a single Mo adatom on Cu(111) with 0.25 ML Mn substituted into the top layer was studied in RPBE (remark: the same calculation in r2SCAN+rVV10 missed its lab check on metal adatoms; functionals disagree on its spin; the added element's arrangement is assumed), where its adsorption energy relative to the free atom (negative = bound) equals -2.759 eV. Within rev-vdW-DF2, an isolated Sn adatom on clean β-Si₃N₄(0001) (remark: the same calculation in r2SCAN+rVV10 missed its lab check on metal adatoms; the surface is metastable, as it has a lower form) is found to have an adsorption energy relative to the free atom (negative = bound) of -4.030 eV. Within r²SCAN+rVV10, Ti/Rh(111) (single adatom, 3% biaxial compression) (remark: this method missed its lab check on metal adatoms; the slab's magnetism may be an artefact) is found to have an adsorption energy relative to the free atom (negative = bound) of -6.062 eV. Within r²SCAN+rVV10, one Sn adatom on unpassivated Si(100) with buckled Si–Si dimers in a p(2×2) arrangement (remark: this method missed its lab check on metal adatoms) is found to have an adsorption energy relative to the free atom (negative = bound) of -3.484 eV.